wurtzite ZnSe [P63mc], (10-10) surface, 6.9 Å film; PBEsol; ionization energy 5.7 eV; vs expt.: ZnSe (F-43m): ionisation energy = 6.7 eV (sum of band gap and electron affinity)